Crystal	Symmetry	Theory	Bulk modulus [GPa]
orthorhombic CHf3SiTa	Aem2, No. 39	r²SCAN	180
orthorhombic ordered Rb0.5Li0.5Br	Immm, No. 71	PBEsol+D3	16
orthorhombic Ni5Ru3	Amm2, No. 38	MACE-MPA-0 (machine-learned potential)	236
W2Co2Cu3Ni	Fmmm	r²SCAN	239
cubic Ga2In6O8Pt	Fm-3m, No. 225	r²SCAN	144
tetragonal Al2YZn2	I4/mmm, No. 139	HSE06	83
trigonal C3HfNb2	P-3m1, No. 164	MACE-MPA-0 (machine-learned potential)	310
orthorhombic As4Cs8KNaRb2	Imm2, No. 44	PET-OMAD-S (machine-learned potential)	12
cubic Ca12O4Si3Sn	Im-3m, No. 229	PBEsol	64
orthorhombic Mg2O6PSb	Cmcm, No. 63	MACE-MPA-0 (machine-learned potential)	80
CsRb2Ag3As2	R-3m	HSE06	21
α-niobium subcarbide	Pnma, No. 62	PET-OMat-S (machine-learned potential)	226